Computed values

gas-phase ion-pair formation e⁻ + BiMe2 → BiMe⁺ + CH3⁻ + e⁻ by r²SCAN-D4//ωB97X-D3(BJ) (remark: not checked against measurements) => thermochemical threshold energy at 0 K 9.34 eV
gas-phase dissociative ionization e⁻ + Rh(MeCp)2 → Rh(MeCp) + MeCp⁺ + 2 e⁻ by B2GP-PLYP-D3(BJ)//ωB97X-D3(BJ) (remark: not checked against measurements; a ground state's spin is unsure) => thermochemical threshold energy at 0 K 12.09 eV
formation of the CuF⁺/OH⁻ ion pair in electron collisions with free CuF(OH) molecules by PBE0-D3(BJ)//ωB97X-D3(BJ) (remark: not checked against measurements) => thermochemical threshold energy at 0 K 11.62 eV
the gas-phase dissociative ionization e⁻ + CF3OCHF2 → CF3OCHF + F⁺ + 2 e⁻, parent molecule: difluoromethyl trifluoromethyl ether by PBE0-D3(BJ)//ωB97X-D3(BJ) => thermochemical threshold energy at 0 K 22.56 eV
gas-phase dissociative electron attachment e⁻ + SnH3(SMe) → SnH2(SMe) + H⁻ by CCSD(T)//ωB97X-D3(BJ) (remark: not checked against measurements) => thermochemical threshold energy at 0 K 2.38 eV
the gas-phase dissociative ionization e⁻ + Ge(SiCl3)Cl3 → GeCl3⁺ + SiCl3 + 2 e⁻ by B2GP-PLYP-D3(BJ)//ωB97X-D3(BJ) (remark: not checked against measurements) => thermochemical threshold energy at 0 K 11.45 eV
gas-phase dissociative electron attachment e⁻ + AlCpH → AlH + Cp⁻ by B2GP-PLYP-D3(BJ)//ωB97X-D3(BJ) (remark: not checked against measurements) => thermochemical threshold energy at 0 K 0.32 eV
gas-phase dissociative electron attachment e⁻ + ZnCl(NEtMe) → Zn(NEtMe) + Cl⁻ by ωB97M-V//ωB97X-D3(BJ) (remark: not checked against measurements) => thermochemical threshold energy at 0 K 1.07 eV
capture of a free electron by vapor-phase SiH2(NH2)2 with dissociation to SiH2(NH2)⁻ + NH2 by ωB97M-V//ωB97X-D3(BJ) (remark: not checked against measurements) => thermochemical threshold energy at 0 K 3.57 eV
gas-phase dissociative ionization e⁻ + AsMe2(iPr) → AsMe2⁺ + iPr + 2 e⁻ by PBE0-D3(BJ)//ωB97X-D3(BJ) (remark: not checked against measurements) => thermochemical threshold energy at 0 K 10.28 eV
gas-phase dissociative ionization e⁻ + BCl(OEt) → BCl + OEt⁺ (rearranged) + 2 e⁻ by PBE0-D3(BJ)//ωB97X-D3(BJ) (remark: not checked against measurements) => thermochemical threshold energy at 0 K 10.67 eV
gas-phase dissociative electron attachment e⁻ + WMe5 → WMe4 + CH3⁻ by PBE0-D3(BJ)//ωB97X-D3(BJ) (remark: not checked against measurements) => thermochemical threshold energy at 0 K 1.74 eV
formation of the W(NH2)⁺/NH2⁻ ion pair in electron collisions with free W(NH2)2 molecules by ωB97M-V//ωB97X-D3(BJ) (remark: not checked against measurements; a ground state's spin is unsure) => thermochemical threshold energy at 0 K 10.15 eV
MoOF2⁻ + O dissociation channel of electron attachment to an isolated MoO2F2 molecule by r²SCAN-D4//ωB97X-D3(BJ) (remark: not checked against measurements) => thermochemical threshold energy at 0 K 5.16 eV
Cl-atom loss on electron ionization of gaseous RuCl2Br (products: RuClBr⁺ + Cl + 2 e⁻) by ωB97M-V//ωB97X-D3(BJ) (remark: not checked against measurements) => thermochemical threshold energy at 0 K 11.97 eV
the gas-phase dissociative ionization e⁻ + ZnCl2(PH3) → ZnCl2⁺ + PH3 + 2 e⁻ by CCSD(T)//ωB97X-D3(BJ) (remark: not checked against measurements) => thermochemical threshold energy at 0 K 12.14 eV